First-principles data

Within r2SCAN, the (112̄0) face of Be₂Hf (P6/mmm) (film 9.4 angstroms in thickness) is found to have a surface energy of 2.8 J/m². The (001) face of MgHf₂O₅ (Cmcm) (film 15.5 angstroms in thickness) was studied in optB88-vdW, where its calculated smallest direct gap equals 4.091 eV. An atomically thin sheet of GeSbTe₃ was studied in v2-sregTM, where its density of states within about 0.4 eV of the Fermi level equals 0.490 states/eV per atom. Within r2SCAN, substitutional F on the O site in O3-lithium chromite (on 1 of 14 sublattice sites) (remark: not the ground state) is found to have a net spin moment of the cell of 22 μB and a largest spin moment on one atom of 3.149 μB. Neutral Cu on the Al site in RhPdCuAl (F4̄3m) (pure-element reservoirs, 32-atom supercell) was studied in PET-MAD-S 1.6 (machine-learned potential), where its defect formation energy equals 2.5 eV. In2ZrCl6 (C2/m) was studied in HSE06, where its calculated smallest direct gap equals 3.699 eV. Within PBEsol, HfV₃C₄ (R3̄m) is found to have a volume of 10 Å³ per atom. The (010) face of CoNi₂Se₄ (C2/m) (film 3.6 angstroms in thickness) was studied in HSE06 (remark: doubtful: it includes the strain energy of another functional's geometry), where its surface energy equals 0.5 J/m². An atomically thin sheet of CdZn₂Se₃ (P2₁/m) (1L nanosheet) was studied in r2SCAN+D3(BJ), where its electron affinity equals 3.7 eV. Within vdW-DF3-opt2, a neutral B interstitial in VW (Pm-3m) (32-atom cell) is found to have a density of states within about 0.4 eV of the Fermi level of 0.799 states/eV per atom. Ga₆AlPAs₆ (R3m) was studied in r2SCAN, where its calculated widest gap near the Fermi level equals 1.207 eV and its calculated gap between filled and empty levels equals 1.207 eV. Within r2SCAN, the (110) face of AuAgIn (I4mm) (film 10.1 angstroms in thickness) is found to have a surface energy of 0.5 J/m².